Relaxed structures from a DFT study of O on As's site at the As core of the Frank partial of vacancy type in GaAs (F-43m)

They can include metastable forms and reference structures, such as a clean host or a free molecule. Learned potentials proposed many of the starting structures, and made any amorphous part.

The defect in the dipole's cell (As307Ga308O, charge +1), relaxed in r2SCAN:
616
Lattice="21.3215 -21.2769 -1.8854 20.0624 21.2769 1.9412 0 0 16.0337" pbc="T T T"
As 23.971 -11.874 0.05
Ga 26.289 -11.042 0.028
As 26.293 -8.585 0.032
Ga 28.544 -7.626 0.009
As 33.074 -7.469 0.027
Ga 7.859 -6.648 0.042
Ga 35.275 -6.266 0.049
As 28.517 -5.217 0.023
Ga 24.01 -4.544 0.041
As 7.907 -4.176 0.029
Ga 30.558 -3.887 0.035
Ga 10.272 -3.651 -0.033
As 35.283 -3.739 0.048
Ga 3.355 -2.955 0.03
As 24.102 -2.11 0.039
Ga 29.546 -1.703 0.036
Ga 26.367 -1.228 0.021
As 3.505 -0.469 0.042
As 37.713 -0.355 0.049
As 19.115 -18.341 0.091
Ga 21.504 -17.578 0.094
As 21.589 -15.115 0.072
Ga 23.945 -14.336 0.059
Ga 16.946 -14.099 0.077
As 16.999 -11.632 0.07
Ga 19.346 -10.948 0.065
Ga 12.427 -10.408 0.077
As 19.378 -8.498 0.062
As 12.443 -7.952 0.089
Ga 21.7 -7.754 0.052
Ga 14.811 -7.395 0.06
As 21.709 -5.308 0.052
As 14.848 -4.96 0.062
Ga 17.196 -4.338 0.067
Ga 37.641 -2.851 0.054
As 17.254 -1.919 0.089
Ga 19.567 -1.176 0.068
Ga 12.653 -0.632 0.075
As 12.588 1.752 0.803
Ga 9.529 7.478 1.755
As 9.565 9.96 1.841
As 7.384 6.175 1.927
As 14.091 7.647 1.929
Ga 11.69 11.316 1.904
Ga 27.478 -14.296 2.03
As 27.485 -11.798 2.032
Ga 29.716 -10.674 1.991
As 29.777 -8.2 2.019
Ga 25.152 -7.769 2.039
Ga 31.898 -6.799 2.035
As 25.153 -5.318 2.041
Ga 27.413 -4.393 2.025
As 31.895 -4.286 2.037
As 4.507 -3.833 2.032
Ga 6.895 -3.167 2.033
Ga 34.058 -2.939 2.046
As 27.728 -1.961 2.03
Ga 22.997 -1.249 2.049
As 7.181 -0.65 2.02
As 34.068 -0.308 2.04
Ga 4.824 0.324 2.015
Ga 31.874 0.992 2.03
As 22.986 1.179 2.048
Ga 25.296 1.952 2.033
As 5.038 2.822 1.988
As 32.156 3.476 2.022
Ga 7.475 3.62 1.994
Ga 34.542 4.031 2.024
As 25.293 4.359 2.022
As 18.476 4.532 2.013
Ga 27.64 4.926 2.02
Ga 20.783 5.305 2.008
As 34.651 6.518 2.013
As 27.721 7.359 2.005
As 20.832 7.742 1.99
Ga 30.1 7.862 2.007
Ga 23.151 8.477 1.995
Ga 16.331 8.585 1.969
As 30.121 10.32 1.999
As 23.18 10.921 1.981
As 16.306 11.025 1.951
Ga 25.522 11.6 1.988
Ga 18.612 11.867 1.965
As 25.557 14.049 1.977
As 18.637 14.322 1.955
Ga 20.977 15.105 1.966
As 21.047 17.566 1.958
As 22.71 -18.404 2.094
Ga 17.945 -17.49 2.095
As 25.135 -15.148 2.061
As 18.065 -15.009 2.081
Ga 20.427 -14.277 2.077
As 20.48 -11.814 2.068
As 13.545 -11.336 2.071
Ga 22.816 -11.045 2.056
Ga 15.897 -10.714 2.075
As 22.842 -8.587 2.053
As 15.92 -8.261 2.077
As 8.955 -7.566 2.055
Ga 18.269 -7.624 2.068
Ga 11.306 -6.97 2.064
As 18.295 -5.186 2.074
As 11.319 -4.482 2.071
Ga 20.61 -4.454 2.06
Ga 13.722 -4.107 2.055
As 20.689 -2.017 2.064
As 13.699 -1.696 2.057
Ga 16.087 -1.083 2.071
Ga 38.955 0.456 2.051
As 16.249 1.31 2.083
Ga 18.517 2.104 2.054
Ga 13.941 5.261 2.18
As 11.536 4.772 2.568
As 12.7 1.571 3.312
As 10.856 6.891 3.697
Ga 12.901 8.284 3.913
As 12.894 10.712 3.924
As 15.15 14.25 3.943
As 17.506 17.6 3.948
As 19.975 20.879 3.948
Ga 26.283 -11.045 4.039
As 26.288 -8.586 4.042
As 12.445 -7.935 4.045
Ga 28.526 -7.602 4.014
As 33.077 -7.474 4.041
As 28.508 -5.2 4.029
Ga 24.015 -4.546 4.049
Ga 30.558 -3.885 4.036
As 35.284 -3.737 4.049
Ga 3.357 -2.954 4.028
Ga 29.545 -1.702 4.015
Ga 26.37 -1.233 4.046
As 3.512 -0.469 3.997
Ga 1.171 0.401 3.993
As 30.533 0.497 4.038
Ga 35.362 0.515 4.036
As 26.397 1.148 4.046
Ga 21.849 2.023 4.047
Ga 15.032 2.127 4.002
As 35.622 3.048 4.032
Ga 3.79 3.654 3.979
As 28.73 4.117 4.044
As 21.885 4.457 4.024
Ga 31.12 4.479 4.038
Ga 24.201 5.192 4.035
Ga 17.433 5.355 4.049
As 31.208 6.937 4.018
Ga 33.573 7.48 4.02
As 24.264 7.622 3.999
As 17.437 7.784 3.99
Ga 26.606 8.274 3.987
Ga 19.734 8.591 4
As 26.637 10.709 3.986
As 19.748 11.037 3.976
Ga 29.012 11.248 4
Ga 15.132 11.775 3.953
Ga 22.075 11.799 3.984
As 22.12 14.256 3.973
Ga 24.473 14.97 3.984
Ga 17.468 15.131 3.956
Ga 19.875 18.402 3.957
As 19.125 -18.341 4.101
Ga 21.52 -17.582 4.105
As 21.591 -15.119 4.083
Ga 23.947 -14.344 4.072
Ga 16.945 -14.105 4.083
As 23.968 -11.88 4.06
As 17 -11.638 4.076
Ga 19.347 -10.95 4.072
Ga 12.434 -10.392 4.06
As 19.38 -8.5 4.07
Ga 21.704 -7.756 4.06
Ga 14.806 -7.355 4.082
Ga 7.858 -6.633 4.06
Ga 35.277 -6.264 4.057
As 21.713 -5.31 4.061
As 14.828 -4.908 4.09
Ga 17.185 -4.32 4.074
As 7.9 -4.157 4.065
Ga 37.642 -2.849 4.063
As 24.103 -2.112 4.054
As 17.237 -1.899 4.067
Ga 19.553 -1.161 4.053
Ga 12.688 -0.745 4.091
As 37.714 -0.352 4.054
Ga 8.245 0.114 4.149
As 19.544 1.272 4.089
As 8.557 2.616 4.062
As 15.175 4.511 4.099
Ga 10.266 -3.634 4.176
Ga 11.002 3.137 4.278
As 10.35 -1.206 4.809
Ga 28.612 1.826 4.799
Ga 9.567 7.316 5.818
As 9.608 9.86 5.841
As 7.354 6.148 5.909
As 13.992 7.515 5.945
Ga 11.69 11.305 5.929
As 27.491 -11.804 6.037
Ga 29.715 -10.666 5.955
As 29.777 -8.192 6.002
Ga 25.153 -7.766 6.049
Ga 31.894 -6.783 6.035
Ga 27.418 -4.393 6.041
As 31.891 -4.271 6.043
As 4.469 -3.845 6.043
As 27.749 -1.962 6.043
As 34.128 -0.336 6.048
Ga 4.667 0.34 6.033
Ga 31.933 0.871 6.039
As 22.935 1.171 6.047
Ga 25.217 1.913 6.036
As 4.962 2.822 6.005
As 32.153 3.412 6.03
Ga 7.371 3.61 6.031
Ga 34.528 4.021 6.034
As 25.322 4.344 6.026
Ga 27.658 5.061 6.024
Ga 20.805 5.296 6.044
As 34.65 6.51 6.026
As 27.705 7.458 6.012
As 20.855 7.737 5.999
Ga 30.102 7.883 6.015
Ga 16.248 8.516 5.984
Ga 23.167 8.484 6.004
As 30.129 10.338 6.008
As 23.188 10.925 5.99
As 16.281 10.978 5.962
Ga 25.532 11.588 5.997
Ga 18.591 11.845 5.976
As 25.562 14.042 5.991
As 18.628 14.308 5.964
Ga 20.971 15.099 5.973
As 21.046 17.562 5.962
As 22.713 -18.403 6.123
Ga 17.944 -17.489 6.1
As 25.142 -15.146 6.08
As 18.064 -15.008 6.089
Ga 20.425 -14.276 6.085
Ga 27.493 -14.309 6.051
As 20.48 -11.813 6.076
As 13.535 -11.314 6.077
Ga 22.816 -11.044 6.065
Ga 15.894 -10.721 6.077
As 22.843 -8.586 6.062
As 15.918 -8.271 6.074
As 8.971 -7.568 6.062
Ga 18.265 -7.625 6.072
Ga 11.355 -7.087 6.075
As 25.155 -5.315 6.052
As 18.287 -5.188 6.074
As 11.406 -4.655 6.081
Ga 20.602 -4.456 6.063
Ga 13.731 -3.972 6.093
Ga 6.833 -3.163 6.066
Ga 34.073 -2.951 6.053
As 20.654 -2.02 6.065
As 13.831 -1.511 6.128
Ga 22.968 -1.257 6.053
Ga 16.191 -1.021 6.085
As 6.925 -0.632 6.086
Ga 38.967 0.455 6.059
As 16.024 1.381 6.13
Ga 18.368 2.119 6.077
As 18.503 4.542 6.074
Ga 13.903 5.065 6.09
As 12.12 3.399 6.411
As 10.38 -1.173 7.34
Ga 28.611 1.828 7.272
As 10.727 6.825 7.869
Ga 12.839 8.197 7.946
As 12.879 10.658 7.937
Ga 26.289 -11.04 8.046
As 26.294 -8.584 8.049
Ga 28.545 -7.624 8.027
As 33.071 -7.456 8.047
As 28.518 -5.215 8.04
Ga 10.277 -3.61 7.982
Ga 26.367 -1.229 8.035
Ga 8.331 0.202 7.97
Ga 1.169 0.401 8.039
As 30.531 0.499 8.037
As 26.395 1.153 8.03
As 19.557 1.264 8.046
As 35.623 3.045 8.037
Ga 3.795 3.656 8.021
As 28.728 4.124 8.01
Ga 31.12 4.48 8.017
Ga 24.212 5.192 8.02
As 31.208 6.939 8.017
Ga 33.57 7.495 8.023
As 24.265 7.622 8.014
As 17.447 7.786 7.985
Ga 26.606 8.274 8.034
Ga 19.742 8.589 7.993
As 26.636 10.708 8.013
As 19.749 11.035 7.981
Ga 29.008 11.25 8.011
Ga 15.113 11.759 7.958
Ga 22.074 11.796 7.99
As 15.144 14.244 7.951
As 22.111 14.25 7.981
Ga 24.46 14.962 7.988
Ga 17.465 15.13 7.964
As 17.509 17.602 7.955
Ga 19.883 18.407 7.965
As 20.004 20.885 7.957
As 19.114 -18.341 8.108
Ga 21.502 -17.577 8.113
As 21.588 -15.115 8.091
Ga 23.944 -14.335 8.081
Ga 16.946 -14.099 8.092
As 23.971 -11.873 8.068
As 17 -11.631 8.084
Ga 19.347 -10.947 8.079
Ga 12.428 -10.402 8.092
As 19.379 -8.496 8.076
As 12.443 -7.944 8.103
Ga 21.702 -7.753 8.066
Ga 14.807 -7.372 8.071
Ga 7.864 -6.633 8.062
Ga 35.275 -6.26 8.067
As 21.709 -5.307 8.066
As 14.836 -4.932 8.07
Ga 24.011 -4.544 8.054
Ga 17.188 -4.323 8.079
As 7.914 -4.159 8.052
Ga 30.56 -3.885 8.051
As 35.283 -3.735 8.066
Ga 3.358 -2.95 8.051
Ga 37.642 -2.849 8.071
As 24.1 -2.109 8.052
As 17.237 -1.903 8.1
Ga 29.546 -1.702 8.052
Ga 19.553 -1.167 8.083
As 3.509 -0.464 8.067
Ga 12.679 -0.541 8.122
As 37.715 -0.353 8.065
Ga 35.363 0.514 8.06
Ga 21.858 2.02 8.052
As 8.584 2.817 8.063
As 15.109 4.532 8.137
As 21.902 4.454 8.051
Ga 17.386 5.36 8.085
Ga 10.711 4.308 8.188
Ga 14.932 2.134 8.25
As 12.568 1.797 8.956
Ga 9.469 7.572 9.797
As 9.535 10.026 9.887
Ga 11.686 11.335 9.925
Ga 29.695 -10.642 10.038
Ga 27.414 -4.392 10.042
As 27.728 -1.96 10.045
Ga 4.828 0.328 10.048
Ga 31.874 0.992 10.046
Ga 25.294 1.951 10.046
As 32.156 3.476 10.036
Ga 34.543 4.031 10.038
As 25.293 4.359 10.041
Ga 27.641 4.927 10.037
As 7.367 6.195 9.963
As 34.652 6.519 10.028
As 27.721 7.361 10.022
As 14.1 7.665 9.953
As 20.839 7.743 10.011
Ga 30.101 7.864 10.024
Ga 23.156 8.481 10.015
Ga 16.342 8.595 9.981
As 30.122 10.323 10.015
As 23.185 10.925 9.999
As 16.31 11.033 9.968
Ga 25.526 11.607 10.006
Ga 18.615 11.871 9.981
As 25.562 14.056 9.995
As 18.639 14.326 9.972
Ga 20.979 15.109 9.983
As 21.049 17.569 9.977
As 22.695 -18.404 10.121
Ga 17.942 -17.489 10.111
As 25.126 -15.145 10.088
As 18.064 -15.009 10.097
Ga 20.425 -14.276 10.095
Ga 27.465 -14.284 10.062
As 20.479 -11.812 10.083
As 27.476 -11.787 10.06
As 13.546 -11.335 10.085
Ga 22.814 -11.043 10.073
Ga 15.897 -10.711 10.087
As 22.841 -8.585 10.069
As 15.919 -8.257 10.084
As 29.769 -8.176 10.051
Ga 25.152 -7.767 10.055
As 8.957 -7.566 10.07
Ga 18.268 -7.621 10.08
Ga 11.307 -6.965 10.078
Ga 31.896 -6.789 10.057
As 25.152 -5.316 10.056
As 18.292 -5.182 10.082
As 11.322 -4.478 10.081
Ga 20.608 -4.453 10.073
As 31.893 -4.278 10.056
Ga 13.725 -4.091 10.081
As 4.512 -3.828 10.051
Ga 6.901 -3.152 10.06
Ga 34.058 -2.935 10.063
As 20.685 -2.015 10.074
As 13.692 -1.685 10.093
Ga 22.994 -1.248 10.062
Ga 16.081 -1.08 10.098
As 7.195 -0.628 10.063
As 34.068 -0.306 10.056
Ga 38.955 0.456 10.068
As 22.983 1.18 10.058
As 16.26 1.31 10.098
Ga 18.524 2.1 10.075
As 5.019 2.827 10.05
Ga 7.444 3.633 10.085
As 18.495 4.528 10.086
Ga 20.796 5.306 10.057
Ga 13.979 5.279 10.153
As 11.574 4.783 10.63
As 12.771 1.513 11.556
As 10.841 6.921 11.687
Ga 12.895 8.3 11.925
As 12.89 10.724 11.941
Ga 28.519 -7.591 12.045
Ga 3.354 -2.957 12.046
Ga 29.545 -1.7 12.035
As 3.508 -0.472 12.019
Ga 1.167 0.4 12.014
As 35.62 3.048 12.048
Ga 3.766 3.656 12.016
As 31.21 6.937 12.033
Ga 33.574 7.48 12.035
As 24.267 7.622 12.019
As 17.429 7.775 12.005
Ga 26.608 8.275 12.005
Ga 19.73 8.584 12.017
As 26.639 10.71 12.003
As 19.744 11.032 11.992
Ga 29.014 11.249 12.016
Ga 15.131 11.779 11.968
Ga 22.073 11.797 12
As 15.15 14.253 11.96
As 22.12 14.255 11.99
Ga 24.474 14.973 12.001
Ga 17.468 15.132 11.973
As 17.506 17.601 11.965
Ga 19.874 18.402 11.975
As 19.974 20.879 11.967
As 19.115 -18.341 12.119
Ga 21.505 -17.581 12.125
As 21.585 -15.118 12.103
Ga 23.94 -14.339 12.094
Ga 16.944 -14.104 12.098
As 23.962 -11.875 12.08
As 16.999 -11.637 12.089
Ga 26.274 -11.039 12.063
Ga 19.346 -10.949 12.088
Ga 12.435 -10.395 12.074
As 26.283 -8.58 12.063
As 19.379 -8.498 12.083
As 12.447 -7.939 12.058
Ga 21.702 -7.755 12.075
As 33.076 -7.471 12.061
Ga 14.809 -7.367 12.096
Ga 7.853 -6.645 12.075
Ga 35.276 -6.263 12.075
As 21.712 -5.309 12.075
As 28.503 -5.192 12.053
As 14.835 -4.925 12.102
Ga 24.014 -4.546 12.064
Ga 17.189 -4.328 12.09
As 7.897 -4.171 12.08
Ga 30.556 -3.883 12.057
As 35.283 -3.736 12.066
Ga 37.641 -2.849 12.08
As 24.104 -2.112 12.067
As 17.245 -1.908 12.081
Ga 19.56 -1.168 12.071
Ga 26.371 -1.233 12.061
As 37.712 -0.352 12.07
As 30.534 0.499 12.055
Ga 35.361 0.516 12.053
As 26.396 1.148 12.061
As 19.559 1.263 12.105
Ga 21.86 2.019 12.065
Ga 15.087 2.086 12.053
As 8.706 2.671 12.149
As 28.733 4.117 12.06
As 15.084 4.478 12.142
As 21.899 4.453 12.059
Ga 31.122 4.479 12.054
Ga 24.211 5.192 12.061
Ga 17.371 5.347 12.097
Ga 10.263 -3.663 12.187
Ga 12.698 -0.804 12.177
Ga 8.298 0.156 12.182
Ga 11.255 3.238 12.506
As 10.35 -1.246 12.831
Ga 28.612 1.827 12.815
Ga 9.587 7.31 13.831
As 7.362 6.152 13.926
As 13.962 7.474 13.943
As 9.608 9.858 13.862
Ga 11.687 11.31 13.947
Ga 29.719 -10.676 13.976
As 29.778 -8.199 14.022
Ga 4.672 0.34 14.047
As 4.973 2.822 14.021
As 32.153 3.412 14.046
Ga 7.39 3.611 14.035
As 25.334 4.341 14.045
Ga 27.666 5.061 14.042
As 34.649 6.51 14.042
As 27.707 7.458 14.029
As 20.849 7.734 14.017
Ga 30.104 7.882 14.031
Ga 16.228 8.496 13.991
Ga 23.164 8.48 14.021
As 30.13 10.336 14.023
As 23.183 10.921 14.007
As 16.27 10.965 13.975
Ga 25.528 11.582 14.013
Ga 18.583 11.835 13.991
As 25.557 14.036 14.007
As 18.624 14.3 13.98
Ga 20.967 15.094 13.989
As 21.044 17.558 13.98
As 22.708 -18.404 14.133
Ga 17.94 -17.488 14.119
As 25.144 -15.147 14.093
As 18.061 -15.007 14.106
Ga 20.421 -14.275 14.104
Ga 27.498 -14.308 14.064
As 20.477 -11.811 14.094
As 27.49 -11.804 14.053
As 13.535 -11.316 14.093
Ga 22.811 -11.041 14.084
Ga 15.895 -10.727 14.094
As 22.839 -8.583 14.08
As 15.921 -8.28 14.09
Ga 25.149 -7.763 14.069
As 8.969 -7.578 14.077
Ga 18.267 -7.63 14.09
Ga 11.355 -7.105 14.091
Ga 31.893 -6.785 14.056
As 25.152 -5.313 14.07
As 18.291 -5.194 14.091
As 11.41 -4.676 14.096
Ga 20.605 -4.461 14.081
Ga 27.414 -4.387 14.063
As 31.891 -4.272 14.063
Ga 13.744 -4.027 14.118
As 4.469 -3.849 14.058
Ga 6.836 -3.168 14.075
Ga 34.073 -2.951 14.071
As 20.662 -2.026 14.082
As 27.747 -1.957 14.062
Ga 22.975 -1.261 14.071
Ga 16.21 -1.05 14.109
As 6.933 -0.631 14.083
As 34.128 -0.337 14.065
Ga 38.962 0.454 14.077
Ga 31.934 0.871 14.056
As 22.942 1.167 14.066
Ga 25.222 1.911 14.055
Ga 18.407 2.106 14.102
Ga 34.528 4.021 14.051
As 18.48 4.532 14.095
Ga 13.692 5 14.089
Ga 20.79 5.296 14.063
As 13.86 -1.58 14.167
As 16.081 1.354 14.158
O 11.953 4.036 14.152
Ga 28.612 1.828 15.29
As 10.36 -1.221 15.351
As 10.804 6.723 15.828
Ga 10.988 4.128 15.947
Ga 12.848 8.193 15.947
As 12.884 10.653 15.947
Ga 8.335 0.187 15.966
As 8.692 2.796 16.001
Ga 3.789 3.655 16.026
As 28.732 4.123 16.029
Ga 31.122 4.479 16.035
Ga 24.216 5.191 16.032
As 31.209 6.938 16.035
Ga 33.57 7.494 16.04
As 24.264 7.62 16.03
As 17.421 7.776 15.996
Ga 26.606 8.271 16.05
Ga 19.726 8.577 16.007
As 26.634 10.704 16.029
As 19.739 11.025 15.997
Ga 29.007 11.242 16.026
Ga 15.115 11.756 15.973
Ga 22.067 11.789 16.006
As 15.145 14.241 15.967
As 22.107 14.244 15.997
Ga 24.457 14.956 16.004
Ga 17.465 15.128 15.98
As 17.507 17.6 15.972
Ga 19.881 18.404 15.982
As 19.999 20.882 15.974
Ga 1.166 0.4 16.052
As 30.532 0.498 16.055
Ga 35.361 0.513 16.078
As 26.397 1.153 16.05
As 19.573 1.255 16.075
Ga 21.869 2.016 16.074
As 35.62 3.045 16.056
As 21.908 4.45 16.056
As 14.967 4.505 16.123
Ga 17.29 5.35 16.06
Ga 14.972 2.109 16.237
